Simulation summary

| compound | symmetry | method | largest local moment [μ_B] | net magnetization [T] | min(E_non-FM) − EFM [meV per magnetic atom] |
|---|---|---|---|---|---|
| Cu2O(SeO4) | No. 12 | r2SCAN+U | 0.70 | 0.00 | -9.7 |
| CaMn2F6 (calcium manganese fluoride) | No. 164 | r2SCAN+U | 4.36 | 0.00 | -4.8 |